DFT results

Compound & Symmetry & Functional & Remark & Energy of mixing from CdSnSe2 and GeSnSe2 in the P4/mmm structure [meV/atom] \\
\hline
Cd2GeSn3Se6 & C2/m & HSE06 & doubtful: it includes the strain energy of another functional's geometry & 4.815 \\
CdGe2Sn3Se6 & C2/m & HSE06 & doubtful: it includes the strain energy of another functional's geometry & 2.616 \\